DFT results

At the r²SCAN+rVV10 level, an N atom (in NH2; bonded to 2 H, and to 2 Pd of the surface) of the adsorbed product of the step NH3 → NH2* + H* (NH3 dissociates at a bond to H) on bare Pd(111) (coverage 0.95 per nm²) (remark: the product may have lower forms) shows a r(N-H) of 1.02 Å, a N(adsorbate)-Pd(surface) bond distance of 2.05 Å and a perpendicular height above the outermost heavy atom of the adsorbate-free substrate of 1.6 Å.
According to r²SCAN+rVV10, an N atom (bonded to H and 2 C, and to Ta of the surface) of intact adsorbed HNMe2 on bare cubic TaN(100), distorted (coverage 0.65 per nm²) (remark: the thin slab distorts; the surface is metastable, as it has a lower form) has a r(N-H) of 1.02 Å, a r(N-C) of 1.47 Å, a N(adsorbate)-Ta(surface) bond distance of 2.34 Å and a perpendicular height above the outermost heavy atom of the adsorbate-free substrate of 1.7 Å.
According to r²SCAN+rVV10, a surface N atom (bonded to 2 H and Si, and to Zn of the adsorbate; donating 2 H bonds to N; level with the adsorbate-free surface's top heavy atom) beside intact adsorbed ZnEt2 on β-Si<sub>3</sub>N<sub>4</sub>(10-10) (4.5 NH<sub>2</sub>/nm², 4.5 NH/nm²) (coverage 0.76 per nm²) has a r(N-H) of 1.02 Å, a r(N-Si) of 1.76 Å, a r(N_surf–Zn_ads) of 2.16 Å and a shortest donated H···N hydrogen-bond length of 1.98 Å.